Task: estimate the r²SCAN result for an N vacancy near the interface of SiO2 on GaN(1-100) (3.3 Å into the GaN from interface 1, at a site bonded to 4 Ga) (remark: one site in one model; the same calculation in HSE06 missed its lab check).
Answer: energy of the +3/+1 transition level relative to the valence-band edge of GaN 0.02 eV